At the PBE0-D3(BJ) level, gaseous VOBr3 shows a V-O bond distance, center to ligand of 1.539 angstrom, a V-Br bond distance, center to ligand of 2.276 angstrom, an intrinsic atomic orbital partial charge on the central vanadium of 1.12 e and a q_Bader(V), central atom of 1.91 e.
According to B3LYP-D4/C-PCM, the second transition state of V-O bond rupture in the wet etching of V₂O₅ by aqueous HF₂⁻ (cluster model VO(OH)₂-OVO(OH)₂) (3 further explicit waters, etchant at 1 mol/L, a path on which the metal first binds the new group; at this point: V-F forms and H transfer) has an internuclear distance of the scissile V–O bond to the leaving group of 1.869 angstrom, a magnitude of the unstable-mode frequency of 83 cm-1, a V-F distance (forming bond) of 2.491 angstrom and a ∠(incoming group···central atom–leaving group) of 76 °.
At the ωB97X-D3(BJ) level, gaseous VOBr2 (name: dibromooxovanadium) shows a vanadium–oxygen distance of 1.540 angstrom, a centre-to-ligand V–Br distance of 2.307 angstrom, a θ_Br-V-Br of 125 ° and a Br–V–O valence angle of 118 °.
At the B3LYP-D4/C-PCM level, the 1st TS for V-O cleavage with HF₂⁻(aq) as the etching species and the VO(OH)₂-OVO(OH)₂ cluster standing in for V₂O₅ (3 further explicit waters, etchant at 1 mol/L, a path on which the metal first binds the new group; at this point: V-F forms and H transfer) shows an internuclear distance of the scissile V–O bond to the leaving group of 1.786 angstrom, a magnitude of the unstable-mode frequency of 587 cm-1, a V-F distance (forming bond) of 2.208 angstrom and a ∠(incoming group···central atom–leaving group) of 82 °.